Simulation summary

When Al_N in a stack of (001)-oriented m-HfO2 between (111)-oriented TiN electrodes (at interface 1, in the electrode monolayer next to the oxide, with 6 Ti–defect bonds, 6.3×10¹³ cm⁻²) is calculated with HSE06 (remark: one site in one model; the defect moves or rebonds away from this site; only its sign was checked against measurements), the change in n-type Schottky barrier height, ΔSBH_n (positive with rising EWF) is 0.06 eV.